rhombohedral Na3MnGa3O8 (sodium manganese gallium oxide) in R-3m by r²SCAN+U shifted to the HSE06 gap → n∞ 1.90, ε_inf 3.60, optical constant n at 589 nm 1.95, Δn (long-wavelength limit) 0.146, birefringence (λ = 589 nm) 0.167, Abbe value 25
Rb2NaPdF6 in I4/mmm by DFT-r2SCAN → number of electrons in occupied 4p states per Rb atom 6.0, occupied Rb 4p band centre relative to the VBM -9.06 eV, number of electrons in occupied 4d states per Pd atom 7.9, occupied Pd 4d band centre relative to the VBM -3.20 eV, number of electrons in occupied 2p states per F atom 5.7, occupied F 2p band centre relative to the VBM -3.64 eV
tetragonal ordered SrPd2Ge0.5Si1.5 in P-4m2 by DFT-r2SCAN → DOS(EF) 0.45 per eV per atom
rhombohedral Ca2LaCu2Al7 intermetallic in R-3m by DFT-r2SCAN → electric field gradient (EFG) Vzz at calcium nuclei -0.39 ×10²¹ V/m², asymmetry parameter of the electric field gradient at Ca 0.00, absolute value of the nuclear quadrupole coupling constant of calcium 0.385 MHz, position of the highest-frequency peak in the calcium NQR spectrum 0.082 MHz, electric field gradient (EFG) Vzz at lanthanum nuclei 9.02 ×10²¹ V/m², asymmetry parameter of the electric field gradient at La 0.00